First-principles data

[In(C₂H₄NO₂)(OH)(H₂O)₃]⁺ in aqueous solution, distorted octahedral, singlet, ligand bound by 1 amine N and 1 carboxyl O; ligand, in any protonation state: glycinate; B3LYP-D4/C-PCM with no outer waters; In–O_carboxyl bond distance 2.172 angstrom; In–N(amine) bond length 2.262 angstrom; In–O(hydroxo) bond length 2.051 angstrom; d_min(In–OH2) 2.270 angstrom; longest In–OH2 bond length 2.295 angstrom